compound & symmetry & system & functional & result \\
\hline
GeW18O38 & P3 & - & r2SCAN+U & elastic shear modulus 137 GPa; Young's modulus E 343 GPa \\
Rh3Ge2 & Cmcm & - & PBEsol & elastic shear modulus 75 GPa; Young's modulus E 202 GPa \\
molybdenum ditelluride (MoTe2) & R3m & - & HSE06+D3 & total magnetic moment per atom 0.00 μ_B/atom \\
In5Te6 & C2/m & - & Ziman's formula (on r2SCAN's electron-phonon coupling, with PBEsol's spin-orbit correction) & phonon-limited TCR at 300 K (r2SCAN, including any SOC correction) 0.342 % per K \\
NiCu3Be4 & Im-3m & spin-orbit: if heavy & linear response in r2SCAN & λe-ph 0.35 \\
ScSe2 & C2/m & - & r2SCAN & a-axis lattice thermal conductivity at 300 K (r2SCAN, phonon BTE) 2.80 W m⁻¹ K⁻¹; lattice thermal conductivity along the b axis at 300 K (BTE, r2SCAN) 7.65 W m⁻¹ K⁻¹; c-axis phonon thermal conductivity κph at T = 300 K (Boltzmann transport equation, r²SCAN meta-GGA) 6.70 W m⁻¹ K⁻¹; mean free path above which phonons carry half of the heat at 300 K (Boltzmann transport, r²SCAN) 30.1 nm; κL (avg., isotopically pure, 300 K, r2SCAN-BTE) 5.86 W m⁻¹ K⁻¹; four-phonon scattering fraction for heat-carrying modes at 300 K from the Boltzmann transport equation with r2SCAN 8.3 % \\
lutetium oxyfluoride (LuOF) & F-43m & - & r2SCAN & formation energy per atom -4.08 eV/atom \\
Ca2Th3BAs3 & P63/mcm & - & r2SCAN & formation energy per atom -1.04 eV/atom \\